1. 4H-SiC, lanthanum at the silicon position, 4H polytype, quasi-cubic (k) Si site, charge -1: r²SCAN + T-matrix (remark: not checked against measurements; the defect's scattering is probably a little low; a weak resonance can come from the cell's size) resonant phonon-scattering frequency 2.9 THz
2. beta-Si3N4, rhenium at the silicon position, net spin 0 μB at charge -3 and 1 μB at charge -4: HISS (remark: one charge is never the lowest (negative U); an unsure charge correction; such values missed their lab check) emission width at 0 K (hole capture at charge -4) 0.53 eV
3. HCOOH(a) → COOH(a) + H(a) on the Mo(110) surface with a preadsorbed chlorine density of 5.3 atoms/nm², 1.12 nm² cell: harmonic transition-state theory on RPBE//rev-vdW-DF2 (remark: the barrier may be too high, as the path starts above the reactants' lowest state; the layer rearranges into a higher form than its reference, and a lower one may exist; any barrier to entering the layer is left out) log10 of the reaction probability per collision from the gas (300 °C, if the layer doesn't block it) -6.8
4. the gas-phase reaction TiMe4 → TiMe3 + Me: a collision-limit estimate on PBE0-D3(BJ) (remark: not checked against measurements) log10 of an upper bound on the high-pressure rate constant in s⁻¹ (200 °C) -9.5, log10 of an upper bound on the high-pressure rate constant in s⁻¹ (300 °C) -4.6, log10 of an upper bound on the high-pressure rate constant in s⁻¹ (400 °C) -1.2
5. reaction Ru(Me-amd)2(CO)2* + O* → Ru(Me-amd)2(CO)* + CO2* on Ru(10-11), Me-amd: N,N'-dimethylacetamidinate: rev-vdW-DF2 (remark: this method puts whole depositions too far uphill) reaction energy (each species adsorbed separately) 0.34 eV
6. pristine Co(0001), reaction SiMe3(NMe2) → C5H14NSi* + H* (by C-H scission; SiMe3(NMe2) = (dimethylamino)trimethylsilane), 0.84 nm² cell: r²SCAN+rVV10 C-H distance at the transition state (a bond that the reaction breaks) 1.79 Å, lower bound on the transition state's imaginary frequency 294 cm-1, zero-point correction to the transition-state energy (relative to the separated reactants) -0.17 eV
7. Pt in #225, Mg on Pt's site at the intrinsic stacking fault on (111): PBEsol on r²SCAN geometries (remark: not checked against measurements) segregation energy (on the site nearest the fault plane, negative if bound) -0.042 eV, segregation energy (on the lowest site near the fault, negative if bound) -0.072 eV
8. a-MoO3 with 4.1 OH/nm² (Mo native oxide model), reaction C6H6N* + H2O → aniline + OH* at a full inhibitor layer of aniline (bound by aniline + OH* → C6H6N* + H2O; 2.7 per nm²), 1.46 nm² cell: HSE06-D3(BJ)//r²SCAN+rVV10 (remark: r2SCAN+rVV10 missed its lab check on layers' densities and losses; one patch of a glass that a learned potential made) reaction energy (from the separated reactants to the separated products) 0.27 eV